First-principles data

According to rev-vdW-DF2, AsFBr2 in Cm (on the lattice of AsFCl2) has a computed VBM–CBM gap of 2.45 eV.
At the EAM (force field) level, Co2Ag2Cu in R3m shows a cell volume per atom of 13.9 Å³/atom.
At the SevenNet-l3i5 (machine-learned potential) level, ordered MgS0.5Te0.5 in Cm shows an E_form of -1.09 eV/atom.
According to PBEsol, MgMnPd6 in I4mm has an E_form of -0.32 eV/atom.
According to rVV10, C4H12Br4FeP in F-43m ((001) in-plane biaxial strain of +2%) has a largest local spin magnetic moment μ_spin of 3.678 μB, a strain energy per atom of 0.663 meV atom⁻¹ and a mean biaxial stress (tension positive) of 0.341 GPa.
At the r2SCAN+D4 level, Ga6AlPSb6 in Imm2 shows a computed VBM–CBM gap of 0.63 eV.
According to PBEsol, Co3Pd2 in P4/mmm (on the lattice of Co3Ni2) has a near-Fermi-level density of states (DOS, window half-width ≈ 0.2 eV) of 0.930 states/eV per atom, a spin polarisation near the Fermi level of -60.30 %, an isotropic shear modulus μ (Hill approximation) of 178.6 GPa, an E_VRH of 473.9 GPa, a C11 of 832.4 GPa and a C12 of 223.4 GPa.
At the PBEsol level, RuBi2O6 in C2/m shows a cell volume per atom of 13.1 Å³/atom.
Measurements on SrAl2O4 (P21) find a refractive index of 1.663 (at 589 nm, greatest principal value). At the HSE06+BSE level, SrAl2O4 in Ama2 shows a n_BSE(589 nm) of 1.716.
According to PBEsol, MgPb2ZnS4 in I-4 (under 2 GPa pressure) (remark: doubtful: the cells may differ in a second way, such as a distortion that only some of them made, so their differences needn't come from the stated change) has a relative volume variation of -16.71 %.
According to r2SCAN, VRh8 in I4/mmm has a lattice constant a of 8.050 Å, a c lattice constant of 3.779 Å, a calculated density of 11.86 g/cm3, an average nearest-neighbour interatomic distance of 2.633 Å, a d_min(V–first shell) of 2.639 Å and a longest V bond length in the first coordination shell of 2.658 Å.
At the LDA level, calcite-type InBO3 ([1-100] axis strained uniaxially by -2%) shows an average electron effective mass of 0.47 m₀.